First-principles data

An In_{Sc} center in tetragonal Y4ScS4 [I4/m] (site fraction 1/4) was studied in PET-OMAD-S (machine-learned potential), where its energy of substitution equals 2.20 eV.
Within PBEsol, a neutral N interstitial in MgZr2In [I4/mmm] (32-atom cell, from the pure elements) is found to have a formation enthalpy of -2.60 eV.